crystal; symmetry; system; method; result
Al1 Ga3 In2 N6; No. 8; under biaxial strain of +1.5% in the (100) plane; GFN1-xTB (tight binding); "E_strained − E_unstrained 3.373 meV per atom; avg. in-plane stress (+ = tension) 2.492 GPa"
Ba2 O6 Pb1 Zr1; No. 123; +2.4% biaxial strain parallel to (001), zero out-of-plane strain; SevenNet-l3i5 (machine-learned potential); "E_strained − E_unstrained 16.41 meV per atom; avg. in-plane stress (+ = tension) 6.440 GPa"
In1 S1; -; free-standing 2D crystal, biaxial strain ε∥ = +3%; PBEsol+D3; "E_strained − E_unstrained 13.50 meV per atom; average in-plane stress (tensile positive) 2.108 N/m"
orthorhombic MgSiN2; -; uniaxially strained by -2% along [100]; SevenNet-0 (machine-learned potential); "E_strained − E_unstrained 2.986 meV per atom; σ_uniaxial (tensile > 0) -4.347 GPa"
As1 Nb1 O5; No. 129; uniaxially strained by +1% along [110]; PBE; "E_strained − E_unstrained 0.533 meV per atom; σ_uniaxial (tensile > 0) 1.327 GPa"
TiWAl4; Amm2; +2% uniaxial strain along [001], other dimensions held; MACE-MPA-0 (machine-learned potential); "E_strained − E_unstrained 3.996 meV per atom; σ_uniaxial (tensile > 0) 4.123 GPa"
As4 In5 P1; No. 82; under biaxial strain of -2% in the (001) plane; PBEsol; "E_strained − E_unstrained 5.437 meV per atom; avg. in-plane stress (+ = tension) -1.619 GPa"
NaCl-type LiH; -; uniaxially strained by +1.5% along [110]; PBE+D3(BJ); "E_strained − E_unstrained 0.549 meV per atom; σ_uniaxial (tensile > 0) 1.588 GPa"
AuCu3-type ThSn3; No. 221; under biaxial strain of -1% in the (001) plane; PET-MAD-S 1.6 (machine-learned potential); "E_strained − E_unstrained 0.743 meV per atom; avg. in-plane stress (+ = tension) -0.537 GPa"
Sr2BiTaO6; R-3; +3% biaxial strain in the (0001) plane; optB88-vdW; "E_strained − E_unstrained 22.48 meV per atom; avg. in-plane stress (+ = tension) 7.686 GPa"
S1 Sb2 Te2; No. 160; under biaxial strain of +0.75% in the (0001) plane; PBE+D3(BJ); "E_strained − E_unstrained 0.796 meV per atom; avg. in-plane stress (+ = tension) 0.594 GPa"
Hf1 O4 Ti1; No. 119; uniaxially strained by +2% along [001]; PBE; "E_strained − E_unstrained 2.043 meV per atom; σ_uniaxial (tensile > 0) 2.464 GPa"
Bi1 Cu4 Li1 O4; No. 5; under biaxial strain of -1.5% in the (001) plane; MACE-MPA-0 (machine-learned potential); "E_strained − E_unstrained 1.127 meV per atom; avg. in-plane stress (+ = tension) -0.881 GPa"
Au1 Pd1 Sn2; No. 164; +2% axial strain along [0001] at fixed cross-section; CHGNet 0.3.0 (machine-learned potential); "E_strained − E_unstrained 2.625 meV per atom; σ_uniaxial (tensile > 0) 1.766 GPa"
Ge1 O8 Si1 Sn2; No. 35; uniaxially strained by -1.5% along [001]; PBEsol; "E_strained − E_unstrained 3.052 meV per atom; σ_uniaxial (tensile > 0) -6.215 GPa"
Br6 Cs2 Cu1 In1; No. 139; +1.5% biaxial strain parallel to (110), zero out-of-plane strain; PET-OMat-S (machine-learned potential); "E_strained − E_unstrained 1.410 meV per atom; avg. in-plane stress (+ = tension) 0.407 GPa"
Mo7 W1; No. 229; -3% axial strain along [001] at fixed cross-section; PBEsol; "E_strained − E_unstrained 24.21 meV per atom; σ_uniaxial (tensile > 0) -16.78 GPa"
Co1 Ni3 Si8; No. 47; +2.25% shear deformation between [001] and [100]; RPBE; "E_strained − E_unstrained 0.721 meV per atom; shear stress 0.765 GPa"
Cu1 Mg4 O5; No. 139; under biaxial strain of -1% in the (001) plane; PET-OMat-S (machine-learned potential); "E_strained − E_unstrained 1.511 meV per atom; avg. in-plane stress (+ = tension) -2.553 GPa"
Li8GeO6; P63cm; +0.5% uniaxial strain along [1-100]; rigid-ion Morse (force field); "E_strained − E_unstrained 0.077 meV per atom; σ_uniaxial (tensile > 0) 0.493 GPa"
Ge1 Si1; No. 187; +1.6% biaxial strain parallel to (0001), zero out-of-plane strain; PBE; "E_strained − E_unstrained 6.665 meV per atom; avg. in-plane stress (+ = tension) 2.917 GPa"
rock-salt InN; -; under biaxial strain of +0.75% in the (001) plane; SevenNet-0 (machine-learned potential); "E_strained − E_unstrained 0.972 meV per atom; avg. in-plane stress (+ = tension) 1.565 GPa"
Au2 Ni5; No. 12; -3% biaxial strain parallel to (001), zero out-of-plane strain; MACE-MPA-0 (machine-learned potential); "E_strained − E_unstrained 29.69 meV per atom; avg. in-plane stress (+ = tension) -13.55 GPa"
Ge1 N2 Zn1; No. 156; uniaxially strained by +2.4% along [11-20]; LDA; "E_strained − E_unstrained 4.291 meV per atom; σ_uniaxial (tensile > 0) 5.164 GPa"